## MgO3Zn2 (Imm2)
MACE-MPA-0 (machine-learned potential) results
energy measured from that of the Cm ordering with an unlike-pair fraction of 39%: -2.795 meV/atom

## Al2As3Ga (Cm)
MACE-MPA-0 (machine-learned potential) results
energy measured from that of the Cm ordering with an unlike-pair fraction of 39%: 1.228 meV/atom

## GaInSb2 (Cm)
LDA results
energy measured from that of the Cm ordering with an unlike-pair fraction of 39%: 8.024 meV/atom

## CdHgTe2 (Cm), Cm order with 56% unlike pairs
PBEsol results
energy measured from that of the Cm ordering with an unlike-pair fraction of 39%: 0.850 meV/atom

## AlGa2P3 (Imm2)
PBE results
energy measured from that of the Cm ordering with an unlike-pair fraction of 39%: 0.504 meV/atom

## Cd3SeTe2 (Cm)
Stillinger-Weber (force field) results
energy measured from that of the Cm ordering with an unlike-pair fraction of 39%: -3.423 meV/atom

## In2SSe (Cm), Cm order with 50% unlike pairs
LDA results
remark: doubtful: it includes the strain energy of another functional's geometry
energy measured from that of the Cm ordering with an unlike-pair fraction of 39%: -0.723 meV/atom